Simulation summary

At the r²SCAN ΔSCF on r²SCAN+rVV10 geometries level, an N atom (in C11H24HfN3; bonded to 2 C and Hf; N-C 1.45 Å, N-Hf 2.12 Å) of reacted HfCp(NMe2)3 (turned into C11H24HfN3 (with H from the slab, on O)) on β-Si3N4(0001) surface with 6.0 OH and 6.0 NH groups per nm² (surface coverage 0.67 nm⁻²) (remark: its lab check passed, but had no case like this; the surface is metastable, as it has a lower form; other products may be lower) shows an E_B(N 1s) (adsorbate-free surface E_vac = 0, calibrated to one experimental line) of 402.50 eV, a ΔBE(N 1s) vs. the substrate peak of -0.33 eV, an initial-state contribution to the N 1s core-level shift relative to the substrate peak of -0.70 eV and a final-state contribution to the N 1s core-level shift relative to the substrate peak of 0.37 eV.

According to PBEsol ΔSCF on r²SCAN+rVV10 geometries, an N atom (bonded to H, C and Si; one of 2 alike) of intact adsorbed SiH2(NHtBu)2 on fluorinated m-HfO2(-111) at a coverage of 18.3 F atoms nm⁻² (surface coverage 0.76 nm⁻²) (remark: its lab check passed, but had no case like this; the surface is metastable, as it has a lower form; a bond of the surface opens) has an E_B(N 1s) (adsorbate-free surface E_vac = 0, calibrated to one experimental line) of 403.72 eV.

According to LAK ΔSCF on r²SCAN geometries, an added N atom (bonded to 3 Pt at 1.96 to 1.98 Å and 1 Hf at 2.22 Å; 0.9 Å outside the electrode's outer plane) at interstitial N (0.9 Å outside the electrode's outer plane) in a stack of amorphous HfO2 between Pt(111) electrodes (remark: atoms' shifts narrowly missed their lab check; one small model of the interface; the stack has a lower, rebuilt form; the oxide's binding energies are probably too high) has a Fermi-level-referenced N 1s binding energy (calibrated with one measured line) of 397.12 eV.

According to HSE06 ΔSCF on r²SCAN+rVV10 geometries, an N atom (in C10H26MoN3O; bonded to H, C and Mo) of the adsorbed product of the step O-Mo(NtBu)2(NMe2)* + H2O → O-Mo(NtBu)(NHtBu)(NMe2)(OH)* (earlier: Mo(NtBu)2(NMe2)2 binds at O-H and loses NMe2 as HNMe2) on α-cristobalite SiO2(101) surface with 4.9 single silanol groups per nm² (surface coverage 0.61 nm⁻²) (remark: its lab check passed, but had no case like this; the product may have lower forms) has an E_B(N 1s) (adsorbate-free surface E_vac = 0, calibrated to one experimental line) of 403.82 eV.

At the PBEsol ΔSCF on r²SCAN+rVV10 geometries level, an N atom (in C8H24N4Ta; bonded to 2 C and Ta; N-C 1.45 Å, N-Ta 1.95 Å) of the adsorbed product of the step Ge-H* + Ta(NMe2)5 → Ge-Ta(NMe2)4* + HNMe2 on Ge(100)-(2×1), with one H on each dimer atom (coverage 0.78 per nm²) (remark: its lab check passed, but had no case like this; the product may have lower forms; less sure, as electrons probably drifted into a level that the hole pulls down) shows an E_B(N 1s) (adsorbate-free surface E_vac = 0, calibrated to one experimental line) of 403.77 eV.

At the PBEsol ΔSCF on r²SCAN+rVV10 geometries level, an N atom (in C4H12NSi; bonded to 2 C and Si, and to Al of the surface) of the adsorbed product of the step O-H* + SiH2(NEt2)2 → O-SiH2(NEt2)* + HNEt2 on chlorinated α-Al2O3(0001) surface with 5.1 nm⁻² terminal Cl and 5.1 nm⁻² bridging OH (surface coverage 0.73 nm⁻²) (remark: its lab check passed, but had no case like this; the product may have lower forms) shows an E_B(N 1s) (adsorbate-free surface E_vac = 0, calibrated to one experimental line) of 405.35 eV.

According to r²SCAN ΔSCF on r²SCAN+rVV10 geometries, an N atom (in C2H6N; bonded to 2 C, and to Ta of the surface) of reacted Sn(NMe2)4 (split into C6H18N3Sn (on Ta) and C2H6N (on Ta)) on bare cubic TaN(100), distorted (coverage 0.65 per nm²) (remark: its lab check passed, but had no case like this; the thin slab distorts; the surface is metastable, as it has a lower form; the slab is probably too thin, so it may be 0.4 eV off; other products may be lower) has a N 1s BE (vs. E_F, one-point calibration to experiment) of 398.27 eV, a ΔBE(N 1s) vs. the substrate peak of -0.15 eV, an initial-state contribution to the N 1s core-level shift relative to the substrate peak of -1.15 eV and a final-state contribution to the N 1s core-level shift relative to the substrate peak of 1.00 eV.

According to r²SCAN ΔSCF on r²SCAN+rVV10 geometries, an N atom (bonded to 2 N, and to Ti of the surface) of intact adsorbed benzotriazole on bare anatase TiO2(101) (coverage 0.86 per nm²) (remark: its lab check passed, but had no case like this) has an E_B(N 1s) (adsorbate-free surface E_vac = 0, calibrated to one experimental line) of 406.19 eV.

At the PBEsol ΔSCF on r²SCAN+rVV10 geometries level, an N atom (bonded to O and Co, and to 2 Ru of the surface) of intact adsorbed Co(CO)3(NO) on bare Ru(0001) slab (surface coverage 0.99 nm⁻²) (remark: its lab check passed, but had no case like this; partly dissociated, with a bond stretched by over 18%) shows a N 1s BE (vs. E_F, one-point calibration to experiment) of 399.19 eV.

According to RPBE ΔSCF on r²SCAN+rVV10 geometries, an N atom (bonded to 2 C and Sb) of intact adsorbed Sb(NMe2)3 on bare Cu(111) slab (surface coverage 1.14 nm⁻²) (remark: its lab check passed, but had no case like this) has a N 1s BE (vs. E_F, one-point calibration to experiment) of 397.57 eV.

At the r²SCAN ΔSCF on r²SCAN+rVV10 geometries level, an N atom (in C8H24N4Ta; bonded to 2 C and Ta; one of 2 alike) of the adsorbed product of the step O-H* + Ta(NMe2)5 → O-Ta(NMe2)4* + HNMe2 on hydroxylated (001) surface of monoclinic ZrO2 with 7.5 bridging OH groups per nm² (surface coverage 0.93 nm⁻²) (remark: its lab check passed, but had no case like this; the product may have lower forms) shows an E_B(N 1s) (adsorbate-free surface E_vac = 0, calibrated to one experimental line) of 402.75 eV.

According to r²SCAN ΔSCF on r²SCAN+rVV10 geometries, an N atom (in C4H12N2Sn; bonded to 2 C and Sn) of reacted Sn(NMe2)4 (split into C4H12N2Sn (on Al and N), C2H6N (on Al and N) and C2H6N (on Al)) on bare AlN(10-10) (coverage 0.59 per nm²) (remark: its lab check passed, but had no case like this; other products may be lower) has an E_B(N 1s) (adsorbate-free surface E_vac = 0, calibrated to one experimental line) of 402.02 eV, a ΔBE(N 1s) vs. the substrate peak of 0.91 eV, an initial-state contribution to the N 1s core-level shift relative to the substrate peak of 0.48 eV and a final-state contribution to the N 1s core-level shift relative to the substrate peak of 0.43 eV.

According to PBEsol ΔSCF on r²SCAN+rVV10 geometries, an N atom (bonded to 2 C and Hf) of intact adsorbed Hf(NEt2)4 on bare Mo(110) (coverage 0.65 per nm²) (remark: its lab check passed, but had no case like this; the hole is probably overscreened in this small cell; a charge-transfer final state, so the main line may lie higher) has a N 1s BE (vs. E_F, one-point calibration to experiment) of 398.13 eV.

According to PBEsol ΔSCF on r²SCAN+rVV10 geometries, an N atom (bonded to 2 C and Hf, and to Si of the surface) of intact adsorbed HfCp(NMe2)3 on Si(100)-(2×1) with two F atoms per dimer, one at each end (surface coverage 0.85 nm⁻²) (remark: its lab check passed, but had no case like this; partly dissociated, with a bond stretched by over 18%; at best metastable, as a reacted form is lower) has an E_B(N 1s) (adsorbate-free surface E_vac = 0, calibrated to one experimental line) of 405.01 eV.

At the RPBE ΔSCF on r²SCAN+rVV10 geometries level, a surface N atom (bonded to 5 Ti, and to Si of the adsorbate; 0.2 Å above the adsorbate-free surface's top heavy atom) beside the adsorbed product of the step Si2H6 → SiH3* + SiH3* on bare TiN(100) (coverage 0.86 per nm²) (remark: its lab check passed, but had no case like this; the product may have lower forms) shows a N 1s BE (vs. E_F, one-point calibration to experiment) of 397.72 eV and a ΔBE(N 1s) vs. the substrate peak of 0.50 eV.

At the PBEsol ΔSCF on r²SCAN+rVV10 geometries level, an N atom (in C6H18N3Ti; bonded to 2 C and Ti, and to Ta of the surface; one of 2 alike) of the adsorbed product of the step Ti(NMe2)4 → Ti(NMe2)3* + NMe2* on bare Ta(110) (coverage 0.81 per nm²) (remark: its lab check passed, but had no case like this; the product may have lower forms) shows a N 1s BE (vs. E_F, one-point calibration to experiment) of 398.73 eV.